With r2SCAN, we obtain for Pd2CuZn3Al3 (space group P-62m) an ε′(633 nm) of -12 and an optical dielectric constant (imaginary part, 633 nm) of 24.